First-principles data

## amorphous phase of InGaZnO4, reaction Ga-O + NH3 → Ga-NH2 + H-O of one molecule with one Ga-O bond, at one 1.85 Å bond picked for a low product, with the attacked Ga bonded to 5 O, and the leaving O to 1 Ga and 2 In at angles of 97° and 150° to the bond, at the transition state
r2SCAN+rVV10 results
remark: a learned potential made the glass; other bonds change too; the attacked bond doesn't fully break
Bader charge of the attacked Ga: 1.94 e
Bader charge of the leaving O: -1.31 e
Bader charge of the molecule's N: -1.40 e
Bader charge of the transferred H: 0.53 e